Computed values

| formula | case | functional | remark | result |
|---|---|---|---|---|
| H<sub>2</sub>O<sub>2</sub>* → 2 OH* on O-precovered Ir(111) (9.7 O/nm²) | in-plane cell area 1.03 nm² | RPBE//rev-vdW-DF2 | the layer rearranges into a higher form than its reference, and a lower one may exist; a structure isn't fully relaxed; the search may have missed a lower arrangement of the layer; the reactant is unbound in this method, so this means little | activation barrier relative to the adsorbed reactant 0.26 eV |
| the reaction Rh(EtCp)(cod)* → Rh(cyclo[C(CHCH3)CHCHCHCH])(cod)* + H* on Rh(100) | cod: 1,5-cyclooctadiene | rev-vdW-DF2 | this method missed its lab check; an adsorbed state has a lower form, perhaps behind a barrier | activation barrier relative to the adsorbed reactant 0.23 eV |
| *CH<sub>3</sub>CH<sub>2</sub>I → *CH<sub>3</sub>CHI + *H on C<sub>2</sub>H<sub>5</sub>*-precovered Ru(0001), 4.9 C<sub>2</sub>H<sub>5</sub>* nm⁻² | in-plane cell area 1.02 nm² | r2SCAN+rVV10//rev-vdW-DF2 | the same calculation in rev-vdW-DF2 missed its lab check on clean surfaces' barriers; the layer has a lower arrangement that the search missed; the barrier may be too high, as the path starts above the reactants' lowest state; the layer rearranges into a higher form than its reference, and a lower one may exist; the search may have missed a lower arrangement of the layer; a reactant or product has no intact minimum | activation barrier relative to the adsorbed reactant 1.47 eV; apparent activation barrier, referenced to the gas-phase reactant 0.44 eV |
| Mo(CH<sub>2</sub>CHCH<sub>2</sub>)<sub>4</sub>* → Mo(CH<sub>2</sub>CHCH<sub>2</sub>)<sub>3</sub>* + CH<sub>2</sub>CHCH<sub>2</sub>* on Mo(110) precovered with 11.4 O atoms/nm² | in-plane cell area 1.75 nm² | optB88-vdW//rev-vdW-DF2 | the same calculation in rev-vdW-DF2 missed its lab check on clean surfaces' barriers; the layer has a lower arrangement that the search missed | activation barrier relative to the adsorbed reactant 1.88 eV; apparent activation barrier, referenced to the gas-phase reactant 0.65 eV |